| Formula | Space group | System | Method | Remark | Result |
|---|---|---|---|---|---|
| barium hexaboride | Pm-3m, No. 221 | neutral B interstitial (B_i), 28-atom simulation cell, B-rich chemical potentials | optB88-vdW | doubtful: it includes the strain energy of another functional's geometry | formation energy E_f 4.1 eV |
| hexagonal LaH3O3 | P63/m | neutral H vacancy, 28-atom cell | r2SCAN | - | average displacement of first-nearest-neighbor atoms away from the defect site 0.098 Å; max. displacement of host atoms 0.120 Å |
| Y5Bi4Te | I4/m | (110) surface, 13.9 Å film | LDA | - | work function φ 4.0 eV |
| Li2ZnSiS4 | C2 | - | LDA | - | atomic volume 19 Å3/atom |